Simulation summary

crystal & space group & system & theory & remark & result \\
\hline
alpha-quartz SiO2 & P3221 & carbon atom occupying an oxygen lattice site neighboring copper at an interstitial site (C_{O}–Cu_{i}), net spin 0 μB at charge +3 and 1 μB at charge +2, in a metastable form at charge +2 & r²SCAN & the same atoms are lower as another defect; a lower electronic state was found; the pair isn't bound at some charges; an unsure charge correction; such energies were too low in their lab check & vertical photoluminescence energy for electron capture at charge +3 4.74 eV; E_opt (vertical), hole photoionization to the valence band from charge +3 1.87 eV \\
monoclinic HfO2 & - & barium atom occupying a hafnium lattice site neighboring a tantalum atom occupying a hafnium lattice site (BaHf–TaHf), net spin 1 μB at charge 0 and 0 μB at charge -1, in a metastable form at charge -1 & DD-r2SCAN & one charge is never the lowest (negative U); the host also self-traps holes; such values missed their lab check & vertical transition energy for radiative hole capture, initial charge state -1 0.56 eV; E_opt (vertical), hole photoionization to the valence band from charge 0 3.58 eV \\
wurtzite GaN & - & calcium atom occupying a gallium lattice site neighboring a gallium vacancy defect (CaGa–VGa), net spin 2 μB at charge +2 and 1 μB at charge +1 & DD-r2SCAN & the same atoms are lower as another defect; such values missed their lab check & vertical photoluminescence energy for electron capture at charge +2 2.29 eV; E_opt (vertical), hole photoionization to the valence band from charge +2 1.40 eV \\
beta-Si3N4 & P63/m & magnesium atom occupying a silicon lattice site neighboring a silicon-on-nitrogen antisite (MgSi–SiN), on the N site with 3 Si neighbours at a mean 1.73 Å, net spin 1 μB at charge 0 and 0 μB at charge -1, in a metastable form at charge -1 & r²SCAN & such energies were too low in their lab check & vertical photoluminescence energy for electron capture at charge 0 0.80 eV; vertical photoionisation energy for electron release from charge state -1 2.47 eV; vertical transition energy for radiative hole capture, initial charge state -1 2.52 eV; E_opt (vertical), hole photoionization to the valence band from charge 0 4.19 eV \\
beta-Ga2O3 & C2/m & gallium vacancy defect neighboring hydrogen at an interstitial site (v_{Ga}–H_{i}), on the Ga site with 4 O neighbours at a mean 1.84 Å, net spin 2 μB at charge 0 and 1 μB at charge -1, in a metastable form at charge 0 & HSE & one charge is never the lowest (negative U); the spin is unsure; the host also self-traps holes; such energies were too low in their lab check & vertical transition energy for radiative hole capture, initial charge state -1 0.06 eV; E_opt (vertical), hole photoionization to the valence band from charge 0 2.58 eV \\
wurtzite AlN & - & aluminum vacancy defect neighboring a nitrogen vacancy defect (VAl–VN), net spin 1 μB at charge +1 and 0 μB at charge 0, in a metastable form at charge 0 & HSE & such energies were too low in their lab check & vertical photoluminescence energy for electron capture at charge +1 3.07 eV; vertical photoionisation energy for electron release from charge state 0 4.56 eV; vertical transition energy for radiative hole capture, initial charge state 0 1.03 eV; E_opt (vertical), hole photoionization to the valence band from charge +1 2.53 eV \\
tetragonal SrTiO3 & I4/mcm & rhenium atom occupying a titanium lattice site (ReTi), net spin 1 μB at charge +2 and 2 μB at charge +1 & DD-r2SCAN & depends on the cell's size; may include a distortion of the host itself; such values missed their lab check & vertical photoluminescence energy for electron capture at charge +2 0.37 eV; vertical photoionisation energy for electron release from charge state +1 2.24 eV; vertical transition energy for radiative hole capture, initial charge state +1 1.51 eV; E_opt (vertical), hole photoionization to the valence band from charge +2 3.38 eV \\
hexagonal La2O3 & - & vanadium atom occupying a lanthanum lattice site, net spin 3 μB at charge -1 and 4 μB at charge -2, in a metastable form at charge -1 & HISS & it has rearranged away from the named sites; the host also self-traps holes; such values missed their lab check & vertical transition energy for radiative hole capture, initial charge state -2 4.14 eV \\
4H-SiC & P63mc & gallium atom occupying a silicon lattice site neighboring a silicon vacancy defect (GaSi–VSi), on the hexagonal site of Si and the hexagonal site of Si, net spin 2 μB at charge -1 and 3 μB at charge -2 & r²SCAN & the same atoms are lower as another defect; the spin is unsure; may be a broken-symmetry spin state; the pair isn't bound at some charges; such energies were too low in their lab check & vertical photoluminescence energy for electron capture at charge -1 1.04 eV; vertical photoionisation energy for electron release from charge state -2 1.46 eV; vertical transition energy for radiative hole capture, initial charge state -2 1.15 eV; E_opt (vertical), hole photoionization to the valence band from charge -1 1.57 eV \\
baddeleyite (ZrO2) & - & palladium atom occupying a zirconium lattice site (PdZr), net spin 1 μB at charge -3 and 0 μB at charge -4 & DD-r2SCAN & it has rearranged away from the named sites; a lower electronic state was found; the host also self-traps holes; such values missed their lab check & vertical transition energy for radiative hole capture, initial charge state -4 3.16 eV \\
c-In2O3 & - & tellurium atom occupying an oxygen lattice site (TeO), net spin 0 μB at charge +4 and 1 μB at charge +3 & r²SCAN & it has rearranged away from the named sites; one charge is never the lowest (negative U); the host also self-traps holes; such energies were too low in their lab check & vertical transition energy for radiative hole capture, initial charge state +3 0.13 eV \\
ordered Hf0.5Zr0.5O2 & Pc & nitrogen atom occupying an oxygen lattice site (NO), on the O site with 2 Hf + 2 Zr neighbours at a mean 2.19 Å, net spin 0 μB at charge +7 and 1 μB at charge +6, in a metastable form at charge +6 & DD-r2SCAN & it has rearranged away from the named sites; one charge is never the lowest (negative U); an unsure charge correction; a lower structure may be missing; such values missed their lab check & vertical photoluminescence energy for electron capture at charge +7 1.16 eV; vertical photoionisation energy for electron release from charge state +6 3.45 eV \\
diamond cubic Si & Fd-3m & substitutional gallium impurity neighboring a substitutional tin impurity (GaSi–SnSi), net spin 1 μB at charge 0 and 0 μB at charge -1 & HISS & the pair isn't bound at some charges; such values missed their lab check & vertical photoluminescence energy for electron capture at charge 0 0.91 eV; vertical photoionisation energy for electron release from charge state -1 1.25 eV; vertical transition energy for radiative hole capture, initial charge state -1 0.17 eV; E_opt (vertical), hole photoionization to the valence band from charge 0 0.51 eV \\
rutile TiO2 & - & gallium atom occupying a titanium lattice site (GaTi), net spin 2 μB at charge +1 and 1 μB at charge 0 & HSE & depends on the cell's size; such energies were too low in their lab check & vertical photoluminescence energy for electron capture at charge +1 1.75 eV \\
α-Al2O3 & - & molybdenum atom occupying an aluminum lattice site (MoAl), net spin 3 μB at charge 0 and 2 μB at charge -1 & r²SCAN & such energies were too low in their lab check & vertical photoluminescence energy for electron capture at charge 0 0.08 eV; vertical photoionisation energy for electron release from charge state -1 2.42 eV; vertical transition energy for radiative hole capture, initial charge state -1 4.73 eV; E_opt (vertical), hole photoionization to the valence band from charge 0 7.07 eV \\
zinc-blende AlAs & F-43m & vacancy of As, net spin 1 μB at charge 0 and 0 μB at charge -1 & r²SCAN & one charge is never the lowest (negative U); such energies were too low in their lab check & vertical photoluminescence energy for electron capture at charge 0 0.15 eV; vertical photoionisation energy for electron release from charge state -1 1.18 eV; vertical transition energy for radiative hole capture, initial charge state -1 0.63 eV; E_opt (vertical), hole photoionization to the valence band from charge 0 1.66 eV \\